Calculated properties

HSE06 hybrid DFT run on monoclinic HfO2 in P21/c, Os substituting for Hf (Os_Hf), spin-polarized, total moment 1 μB at charge state -1 and 0 μB at charge state -2 (remark: the carrier changes its orbital on the way; such barriers missed their lab check, and real ones can be far lower) finished: classical barrier for electron capture at charge state -1 (configuration-coordinate diagram) = 0.00 eV, Marcus electron-capture barrier, q = -1 = 0.00 eV
ωB97M-V//r2SCAN+rVV10 run on amorphous Al2O3 film surface with an areal OH density of 7.2/nm², reaction C6H4N3* + H2 → benzotriazole + H* at a full inhibitor layer of benzotriazole (bound by benzotriazole + OH* → C6H4N3* + H2O; 3.6 per nm²), lateral cell area: 1.11 nm² (remark: r2SCAN+rVV10 missed its lab check on layers' densities and losses; one patch of a glass that a learned potential made; other bonds change too; the slab has a lower form) finished: ΔE_TS (vs. separated reactants) = 1.46 eV, final-state energy with products adsorbed, relative to reactants at infinite separation = 0.26 eV, E(separated products) − E(separated reactants) = 1.89 eV, desorption energy of the gaseous by-product = 1.63 eV
scalar-relativistic r2SCAN run on Cr–Rb pair (neutral atoms, isolated), lowest of the calculated electronic states finished: energy of the highest occupied orbital at an internuclear distance of 2 Å = -3.17 eV, energy of the highest occupied orbital at an internuclear distance of 2.2 Å = -3.01 eV, energy of the highest occupied orbital at an internuclear distance of 2.4 Å = -2.93 eV, energy of the highest occupied orbital at an internuclear distance of 2.6 Å = -2.87 eV, energy of the highest occupied orbital at an internuclear distance of 2.8 Å = -2.84 eV
ωB97M-V/C-PCM//B3LYP-D4 run on the aqueous cleavage of the Si-H bond of Si(SiH3)2F-H (a cluster model of silicon) by water, 3 further explicit waters, in pure water, associative path (remark: this method missed its lab check) finished: Gibbs free energy of the reactant complex relative to the separated reactants at 25 °C = 18.6 kJ mol⁻¹, free energy ΔG of the reaction intermediate referenced to infinitely separated reactants (adduct, 25 °C) = 78.6 kJ mol⁻¹, ΔG(TS2, Si–H cleavage + H transfer) vs. separated reactants at 25 °C = 82.2 kJ mol⁻¹, Gibbs free energy of the product complex relative to the separated reactants at 25 °C = -65.2 kJ mol⁻¹
ωB97M-V//PBE0-D3(BJ) in PySCF run on gas-phase reaction Al(iPr-amd)Cl2 → Al(CH3)Cl2 + CH3CH(CH3)NC(CH3)NCHCH3, iPr-amd: N,N'-diisopropylacetamidinate (remark: not checked against measurements) finished: molar enthalpy of reaction at 298 K = 287.5 kJ mol⁻¹
HSE06 on r2SCAN geometries run on a-InGaZnO (In:Ga:Zn = 1:1:4), In atom (neighbours O at 2.07, 2.08, 2.18, 2.19 and 2.23 Å; nearest metal Zn at 2.98 Å; 4.87 Å from the defect) at an O vacancy (charge +1; the missing O was bonded to 4 Zn; nearest metals Zn at 2.0 Å, Zn at 2.1 Å, Zn at 2.2 Å, Zn at 3.2 Å and Zn at 3.3 Å) (remark: a learned potential made the glass; this form is never the stable one in HSE06) finished: integrated s spin density within the atom's PAW sphere = 0.002 electrons, on-site p spin magnetisation within the PAW radius = 0.001 electrons, d-orbital spin population in the atom's PAW sphere = 0.000 electrons
ωB97M-V/SMD//B3LYP-D4 run on first intermediate in the aqueous cleavage of the Si-O bond of Si(OSiH3)2(OH)-OSiH3 (a cluster model of SiO2) by water, 3 further explicit waters, in pure water, associative path; at this point: adduct finished: Wiberg bond order between the central Si and the leaving O = 0.68, IAO atomic charge at the Si centre = 1.87 e, partial charge on the leaving oxygen from intrinsic atomic orbital analysis = -1.02 e
rev-vdW-DF2 run on reaction Ru(Me-amd)2* + H* → Ru(Me-amd)* + HMe-amd* on Ru(10-15), HMe-amd: N,N'-dimethylacetamidine, Me-amd: N,N'-dimethylacetamidinate (remark: this method puts whole depositions too far uphill) finished: surface reaction energy ΔE, each adsorbate in its own cell = 0.02 eV
r2SCAN meta-GGA run on amorphous In-Ga-Zn oxide (In:Ga:Zn = 2:1:1), Ga atom (bonded to 5 O; to 6 O without the defect; 4.00 Å from the defect) at an O vacancy holding one H (charge -1; as H on metal; the missing O was bonded to 4 In; nearest metals In at 1.9 Å, In at 2.4 Å, In at 2.7 Å, In at 2.9 Å and In at 3.5 Å) (remark: not checked against measurements; a learned potential made the glass; it may ionize in a larger cell; metals trap two of the electrons, and in HSE06 such forms are almost never as stable as charge +1; without the cell's charged background, about 0.2 eV higher per unit of positive charge; with the core hole its sign may differ) finished: initial-state Ga 1s binding energy relative to the average for gallium in the defect-free film = 0.17 eV, Ga 1s binding energy shift in the initial-state approximation, relative to the same atom without the defect = 0.30 eV
HISS run on tin substituting for gallium near the interface of amorphous SiO2 on amorphous InGaZnO4, a-InGaZnO4 side of interface 1, d = 2.6 Å (remark: one site in one model; shallow levels aren't counted) finished: stable defect charge from VBM to CBM of amorphous InGaZnO4 = 1 e
HSE06-D3(BJ)//r2SCAN+rVV10 run on Si0.5Ge0.5(001) 2×1 surface with spectator H adatoms away from the reaction site, its in-plane lattice fixed to that of Si (−2.0% strain), reaction Si2H6(g) → SiH3* + SiH3* (dissociative adsorption; SiH3 goes to the Si atom and SiH3 to the Ge atom) at the two atoms of one dimer (bare Si and bare Ge), 2.36 nm² slab cell (remark: not checked against measurements; one random arrangement of the alloy) finished: ΔE_ads before reaction (negative if bound) = -0.75 eV, reaction energy relative to the separated reactants = -2.57 eV
transition-state theory on HSE06-D3(BJ)//r2SCAN+rVV10 run on amorphous SiO2 film surface with an areal OH density of 4.1/nm², WCl5 adsorbed on a full inhibitor layer of bis(dimethylamino)dimethylsilane (bound by SiMe2(NMe2)2 + H* → SiC4H12N* + C2H7N; 2.1 per nm²), less one molecule per cell,, lateral cell area: 1.45 nm² (remark: not checked against measurements; a better pose may have been missed; one patch of a glass that a learned potential made; the reference layer relaxed to a lower form; the slab has a lower form; with estimated vibrations) finished: k_B T² d ln k_des/dT for molecular desorption at 400 °C = 0.95 eV, log10 of the rate constant for non-dissociative desorption in s⁻¹ at 250 °C = 8.4, log10 of the rate constant for non-dissociative desorption in s⁻¹ at 400 °C = 10.5, log10 of the rate constant for non-dissociative desorption in s⁻¹ at 550 °C = 11.8